DFT results

1. MgV₂O₄ [I4₁/a]: r²SCAN+U net magnetic moment 0.00 μB per atom
2. Ru15InB24 [P3m1]: r2SCAN meta-GGA net magnetic moment 0.00 μB per atom
3. FeAl₃₁O₄₈ [R3]: r2SCAN meta-GGA (remark: the magnetic order is undecided) net magnetic moment 0.06 μB per atom
4. Ti₃ZnO [Pm-3m]: r2SCAN meta-GGA net magnetic moment 0.00 μB per atom
5. Li₃₂MnTa₃₁O₆₄ [P-6m2]: r2SCAN meta-GGA (remark: the magnetic order is undecided) net magnetic moment 0.02 μB per atom
6. Ca7Zn24SnO32 [P1]: B3LYP net magnetic moment 0.00 μB per atom
7. Sr₂₄Ca₇PbO₃₂ [R3m]: PBE0 net magnetic moment 0.00 μB per atom
8. TiWRe₂ [Fm-3m]: r²SCAN+rVV10 net magnetic moment 0.00 μB per atom
9. Ge₂Te₂S [Cmc2₁]: r²SCAN+rVV10 net magnetic moment 0.00 μB per atom
10. LiAcN [P4/nmm]: r²SCAN+rVV10 net magnetic moment 0.00 μB per atom
11. Mo₂RuB₂ [Pnnm]: r2SCAN meta-GGA net magnetic moment 0.00 μB per atom
12. Na₂Zn₂C₁₂O₁₂·2H₂O [P2₁/c]: r2SCAN meta-GGA net magnetic moment 0.00 μB per atom
13. Sc₂Ge [Pnma]: r²SCAN+rVV10 net magnetic moment 0.00 μB per atom
14. In₈(AsClF₅)(AsF₆)₇ [P1]: r2SCAN meta-GGA net magnetic moment 0.00 μB per atom
15. Dy₄SnTe₃ [I4/mmm]: r2SCAN meta-GGA (remark: 4f moments left out) net magnetic moment 0.00 μB per atom
16. Mg₃₁TiO₃₂ [Pm-3m]: r²SCAN0 (remark: the magnetic order is undecided) net magnetic moment 0.03 μB per atom